Simulation summary

DFT-r2SCAN gives Ba₄Nb₁₂O₁₉ (space group I4/mmm, #139) an area-weighted mean surface energy from the Wulff construction of 0.96 J/m², a fractional area of the dominant set of symmetry-equivalent faces on the Wulff polyhedron of 53 %, an ECS flatness of 2.21, an equilibrium crystal shape (ECS) elongation of 1 and a 5 nm particle formation energy of -2.547 eV/atom.
DFT-r2SCAN gives the (10-17) surface of La4Ti3O12 (space group R-3) a surface energy of 1.10 J/m².
DFT-r2SCAN gives the (0001) surface of Au2Zr6Ti3N8 (space group P63/mmc) (slab: large) a F adsorption energy (r2SCAN) of 0.07 eV.
DD-r2SCANH with spin-orbit coupling predicts that sulvanite-type Cu3VTe4 (space group P-43m) has a calculated band gap Eg of 1.06 eV.
DFT-r2SCAN predicts that LiAlSi2C3 (space group Cmc21) has a calculated density of 3.00 g/cm^3, an E_hull (compound itself excluded from the hull) of 123 meV/atom and an atomisation energy per atom of 5.48 eV/atom.
DFT-HSE06 gives Hf15OsO32 (space group P1) a calculated band gap Eg of 2.67 eV.
DFT-PBEsol predicts that Ti₂Nb₂C₃As (space group P6₃/mmc, #194) (rich: C) has a surface energy γ of the lowest-energy face in its most stable termination at the carbon-rich limit of 0.85 J/m² and a work function of the most stable termination of the lowest-energy surface in the C-rich limit of 5.16 eV.
DFT-r2SCAN gives scandium carbonate (space group R32, #155) a modulus of rigidity of 26 GPa and an elastic modulus (E) of 64 GPa.